Calculated properties

With r2SCAN, we obtain for tetragonal Dy2ScInO in P4/mmm a formation energy from the elements of -1.6 eV per atom. With r2SCAN, we obtain for monoclinic HgBeZn2S2Se2 in P2 a frequency of the lowest Γ-point optical mode (negative values denote imaginary frequencies) of 47.51 1/cm. Calculations on CaPdZnGe in R3m with rVV10 yield a volume per atom of 21 A^3/atom. Calculations on Y3Si2 in R-3m with HSE06+D3(BJ) yield a volume per atom of 28 A^3/atom. With GAM, we obtain for Mg3Ni4Pd2Sb3 in Imm2 a formation energy from the elements of -0.3 eV per atom. With LDA, we obtain for Ag3In in P63/mmc a mean density of states in a window of roughly ±0.2 eV centred on E_F of 0.309 states/eV per atom. Calculations on CsCl-type PdCu with vdW-DF3-opt2 yield a mean density of states in a window of roughly ±0.2 eV centred on E_F of 0.969 states/eV per atom and an average v_F of 3.132 10⁵ m/s. Calculations on HfNbW2C4 in Pmm2 with HSE06 yield a mean density of states in a window of roughly ±0.2 eV centred on E_F of 0.322 states/eV per atom. With HSE06, we obtain for rhombohedral Na4RaP2 in R-3m (-3% uniaxial strain along [1-100]) a computed E_g of 1.3 eV. With PBEsol, we obtain for cubic Cd2ScZn in F-43m a bulk modulus B_0 of 80 GPa. With LDA, we obtain for rhombohedral CdAl4As4S in R3m (+1.5% biaxial strain in the (0001) plane) a computed E_g (direct) of 1.448 eV. With PET-OMAD-S (machine-learned potential), we obtain for rhombohedral ordered Mg0.5Cd0.25Zn0.25S in R3m a C44 of 45.17 GPa, a Poisson's ratio (Voigt–Reuss–Hill average) of 0.266, a longitudinal wave velocity of the polycrystalline aggregate of 5.689 km s⁻¹, an aggregate shear-wave velocity V_S of 3.212 km s⁻¹ and a Debye temperature (elastic) of 409.2 K. Calculations on HgIn2Te2Se2 in P2 with RPA@r2SCAN yield a formation energy from the elements of -0.4 eV per atom. With HSE06, we obtain for tetragonal Ag3Sc2Au2Zn in P-4m2 a formation energy from the elements of -0.4 eV per atom. With r2SCAN, we obtain for tetragonal CrCoPd2 in P4/mmm a maximum site-projected spin moment of 3.344 μ_B. Calculations on HgPb2Sn2Te5 in Imm2 with v2-sregTM yield a mean density of states in a window of roughly ±0.2 eV centred on E_F of 0.249 states/eV per atom. Calculations on monoclinic Co2Al2Ge in C2/m with r2SCAN yield a length of lattice vector a of 6.834 angstrom, a b-axis lattice constant of 3.944 angstrom, a cell length c of 4.905 angstrom, a calculated density of 6.141 g/cm3, a mean nearest-neighbour distance of 2.409 angstrom and a mean bond length at the Ge site for 6-fold coordination of 2.380 angstrom. With PBEsol, we obtain for triclinic K2SnSe3 in P-1 (remark: without LO-TO splitting) a top zone-centre optical mode of 261 1/cm. With r2SCAN+SOC, we obtain for IrRuGe in P-62m a mean density of states in a window of roughly ±0.2 eV centred on E_F of 1.001 states/eV per atom. With evGW@r2SCAN, we obtain for rhombohedral NaLaIn2I6 in R3 a computed E_g of 5.1 eV. Calculations on monoclinic WF5 in C2/c (+1.2% biaxial strain in the (001) plane) with r2SCAN yield a mean density of states in a window of roughly ±0.4 eV centred on E_F of 0.546 states/eV per atom. Calculations on tetragonal In2GaP2Sb in I-4m2 (at 2 GPa) with GW (G₀W₀@HSE06) yield a computed E_g of 1.1 eV. Calculations on YLuTaAsO8 in I-4m2 with r2SCAN yield a total (electronic + ionic) dielectric constant of 11. Calculations on Ti2Pd2GeSi in R3m with HSE06 yield a calculated density of 6.750 g/cm3, a mean nearest-neighbour distance of 2.525 angstrom, a length of lattice vector a of 4.144 angstrom, a cell length c of 40.62 angstrom and a mean distance between the palladium site and the 8 closest atoms of 2.538 angstrom.